Simulation summary

rock-salt SrTe [Fm-3m]
functional: r2SCAN+SOC
valence split off energy: 0.85 eV
valence spin splitting: 0.00 meV
valence spin splitting coefficient α: 0.00 eV Å
conduction spin splitting: 0.00 meV
conduction spin splitting coefficient α: 0.00 eV Å

SrZnOS [Pca2_1, orthorhombic]
functional: DFT (r2SCAN)
quadrupole coupling size (Zn): 14.7 MHz
highest NQR line (Zn): 4.28 MHz
field gradient Vzz (O): -6.41 ×10²¹ V/m²
field gradient's asymmetry (O): 0.32
quadrupole coupling size (O): 3.97 MHz
highest NQR line (O): 1.17 MHz

K5TlF8 [I-4, tetragonal]
functional: r2SCAN+SOC
valence spin splitting: 0.00 meV
conduction spin splitting: 0.00 meV

BiInO4 [Cmmm, orthorhombic]
functional: hybrid DFT (HSE06)
theoretical least direct gap: 0.73 eV
theoretical band gap with spin-orbit coupling: 0.78 eV
theoretical least direct gap with spin-orbit coupling: 0.78 eV